Simulation summary

| Crystal | Symmetry | Theory | Remark | Result |
|---|---|---|---|---|
| chalcopyrite CuGaS$_2$ | - | r2SCAN | - | ΔE for S(s) release 1.25 eV per atom; first-step mass loss due to S release 21.7 % |
| Na2ZrS3 | P21/m | rev-vdW-DF2 | the crystal is unstable | ΔE for S(s) release 2.22 eV per atom |